Computed values

When RhCr4Ta5 (space group P4/mmm) is calculated with r²SCAN, the closest Ta–Cr contact distance is 2.62 Å and the closest Ta–Rh contact distance is 2.76 Å.
When In3CuPd2 (space group P4/mmm) is calculated with r²SCAN, the PDOS(EF) of palladium 4d orbitals per eV per atom of Pd is 0.18, the PDOS(EF) of copper 3d orbitals per eV per atom of Cu is 0.10, the PDOS(EF) of indium 5s orbitals per eV per atom of In is 0.10 and the PDOS(EF) of indium 5p orbitals per eV per atom of In is 0.28.
We ran r²SCAN on TiCuSn (space group I4/mmm) and found that its imaginary dielectric function ε2 (interband only) at 3 eV is 15 and its imaginary dielectric function ε2 (interband only) at 5 eV is 11.
We ran r2SCAN+rVV10 on BiCa3P (space group Pmmn) and found that its theoretical electronic band gap is 0.98 eV.
When CsB9H14 (space group P-1) is calculated with r²SCAN, the modulus of rigidity is 3.6 GPa, the Young's modulus (Y) is 9.5 GPa, the Poisson ratio (ν) is 0.32, the mass per unit volume is 1.68 g/cc, the bulk modulus is 8.0 GPa and the universal anisotropy factor AU is 4.4.
We ran r2SCAN+rVV10 on Sn3PbCl8 (space group Pm-3m) and found that its me* is 0.48 m₀.
We ran r²SCAN on Pd3NiTi2HfAs4 (space group Pm) and found that its ⟨V_Bader⟩(Hf) is 13.5 Å^3, its ⟨V_Bader⟩(Ti) is 10.6 Å^3, its ⟨V_Bader⟩(Ni) is 13.3 Å^3, its ⟨V_Bader⟩(Pd) is 17.5 Å^3 and its ⟨V_Bader⟩(As) is 20.2 Å^3.
When Ga2PdRhSr (space group P4/nmm) is calculated with r²SCAN, the ρλ along the worst axis is 27.1 ×10⁻¹⁶ Ω m².
When the 99Ru Mössbauer resonance in RhRuMnSi (space group F-43m) is calculated with r²SCAN, the η of the EFG at Ru is 0.00.
We ran r²SCAN on Pd2Ir3Y2B4 (space group Fmmm) and found that its DOS(EF) (with SOC) is 0.40 per eV per atom.
When ThGdB8 (space group Cmmm) is calculated with r²SCAN, the ⟨V_Bader⟩(Gd) is 15.8 Å^3, the ⟨V_Bader⟩(Th) is 19.5 Å^3 and the ⟨V_Bader⟩(B) is 8.8 Å^3.
We ran r²SCAN on Zn12Ir5Sr2 (space group R-3m) and found that its atomic volume is 16.6 Å³ per atom.
We ran r2SCAN+rVV10 on MnPb5S6 (space group C2/m) and found that its electron density-of-states effective mass is 0.43 m₀, its NC (300 K) is 7.1e+18 cm^-3, its ΔE to next CB (same spin) is 0.66 eV, its hole mass is 0.58 m₀, its mdh* is 1.4 m₀ and its 300 K effective density of valence-band states NV is 4.1e+19 cm^-3.
When InRb2CsCl6 (space group P2_1/c) is calculated with r2SCAN+rVV10, the absolute value of the nuclear quadrupole coupling constant of rubidium is 9.97 MHz, the frequency of the uppermost Rb NQR line is 5.19 MHz, the zz component of the In electric-field-gradient tensor in its principal axis system is 2.10 ×10²¹ V/m², the η of the EFG at In is 0.92, the absolute value of the nuclear quadrupole coupling constant of indium is 39.2 MHz and the frequency of the uppermost In NQR line is 6.07 MHz.
When CrZnAc2O6 (space group P4/mmm) is calculated with r2SCAN+U, the electron density-of-states effective mass is 4.7 m₀, the NC (300 K) is 2.6e+20 cm^-3, the ΔE to next CB (same spin) is 1.37 eV, the hole mass is 0.97 m₀, the mdh* is 1.5 m₀ and the 300 K effective density of valence-band states NV is 4.8e+19 cm^-3.
When Cr2BiAgO8 (space group P-3m1) is calculated with r2SCAN shifted to the HSE06 gap, the direct-transition absorption onset at α = 1 × 10⁴ cm⁻¹ is 3.20 eV, the theoretical absorption onset energy minus bandgap is 0.21 eV, the direct-transition absorption onset at α = 10 × 10⁴ cm⁻¹ is 3.32 eV, the linear absorption coefficient (direct transitions, 589 nm) is 0.00 per μm and the limiting efficiency of a 0.5-micrometre-thick solar cell based on the direct absorption spectrum is 2.7 %.
When UB2C (space group R-3m) is calculated with r²SCAN, the ⟨V_Bader⟩(U) is 18.1 Å^3, the ⟨V_Bader⟩(B) is 7.4 Å^3 and the ⟨V_Bader⟩(C) is 12.4 Å^3.
We ran r²SCAN on AuPt9Fe2 (space group P4/mmm) and found that its closest Fe–Pt contact distance is 2.68 Å, its dNN(Pt–Pt) is 2.73 Å and its closest Pt–Au contact distance is 2.77 Å.
When IrNiY3 (space group C2/m) is calculated with r²SCAN, the ρλ along the worst axis is 37.6 ×10⁻¹⁶ Ω m².
When Sn6RhSc2 (space group Cmmm) is calculated with r²SCAN, the elastic constant C11 is 126 GPa, the elastic constant C12 is 43.7 GPa, the elastic constant C13 is 72.7 GPa, the elastic constant C22 is 115 GPa, the elastic constant C23 is 45.2 GPa and the elastic constant C33 is 110 GPa.
We ran r2SCAN+rVV10 on the 121Sb Mössbauer resonance in Bi3Y8Sb3 (space group C2) and found that its mean isomer shift δ with respect to InSb is 1.67 mm/s.
We ran r2SCAN+rVV10 on Au2InAlSe4 (space group I-4) and found that its zz component of the In electric-field-gradient tensor in its principal axis system is -1.94 ×10²¹ V/m², its η of the EFG at In is 0.00, its absolute value of the nuclear quadrupole coupling constant of indium is 36.2 MHz, its frequency of the uppermost In NQR line is 6.04 MHz, its zz component of the Al electric-field-gradient tensor in its principal axis system is -0.02 ×10²¹ V/m² and its zz component of the Se electric-field-gradient tensor in its principal axis system is 8.13 ×10²¹ V/m².
When Zn4Y2CaSi4 (space group Immm) is calculated with r²SCAN, the modulus of rigidity is 56.0 GPa, the Young's modulus (Y) is 138 GPa, the Poisson ratio (ν) is 0.23, the mass per unit volume is 4.79 g/cc, the bulk modulus is 84.5 GPa and the universal anisotropy factor AU is 0.15.
We ran r2SCAN+rVV10 on OsTlOBr4 (space group C2/m) and found that its real part ε1 of the complex permittivity for 633 nm light is 1.9 and its imaginary part of the dielectric function at 633 nm is 3.0.